With BEEF-vdW, we obtain for HfMoGa6 in P4/mmm a density of electronic states g(E) within roughly 0.4 eV on either side of the Fermi level of 0.421 states/eV per atom.